Within DFT-r2SCAN, IrRu₇ [Fm3̄m] is found to have a phonon-limited resistivity at 300 K of 8.7 μΩ cm.